CsHgBiF6 (P312), (11-20) surface, 12.5 Å film / LDA / E_vac − E_VBM: 6.58 eV
ordered Ga₀.₅Al₀.₅Sb (C222), Se_Sb, sublattice concentration 1/16 / LDA (remark: doubtful: the cells may differ in a second way, such as a distortion that only some of them made, so their differences needn't come from the stated change) / density of states within about 0.4 eV of the Fermi energy: 0.384 states/eV per atom
CuNb₂Ti (P4mm) / r²SCAN+rVV10 / cell volume per atom: 16.0 Å3/atom
(010) Ba₄Br₄Ge surface (C2/m), 9.5 Å thick / rev-vdW-DF2 / E_vac − E_VBM: 2.73 eV
AgCl₆Tl₂V, (10-10) slab, ~12 Å thick, indexed on the ordered crystal's axes, outermost Cl replaced by I / HISS / max. atomic spin moment m_s: 1.837 μ_B
Cr₂MnO₈Te (Cmmm), neutral V_O (next to 1 Cr, 1 Mn and 1 Te), periodic cell with 24 atoms / HISS (remark: not the ground state) / total spin magnetic moment of the cell: 18 μ_B / max. atomic spin moment m_s: 3.374 μ_B
Ga₂MgO₆Sn (P-3m1) / MS2 / calculated widest band gap in the vicinity of the Fermi level: 0.786 eV / calculated E_gap (HOMO-LUMO): 0.786 eV
Rh2Co (P-3m1) / PET-OMat-S (machine-learned potential) (remark: without LO-TO splitting) / highest-frequency Γ mode without LO–TO splitting: 258 cm-1
Hg₃InMg₃Tl₂Y₃ (Imm2) / MVS / density of states within about 0.4 eV of the Fermi energy: 0.300 states/eV per atom
Sc4C2SSe (P-6m2), (11-20) surface, 6.9 Å film / r2SCAN / ⟨d_NN⟩: 2.266 angstrom / slab thickness between the outermost nuclei: 6.139 angstrom / shortest interatomic distance: 2.114 angstrom
CoAl7 (P2/m), Ge substituting for Al (site 2 of 5), 3.57% Ge / r2SCAN / unit-cell parameter a: 4.683 angstrom / b: 2.809 angstrom / lattice constant c: 9.068 angstrom / mean distance between the dopant and its 12 nearest neighbours: 2.834 angstrom / per-atom volume change ΔV/V_0: 0.197 %
HISTl₂ (P4mm) / r2SCAN / unit-cell parameter a: 5.951 angstrom / lattice constant c: 4.218 angstrom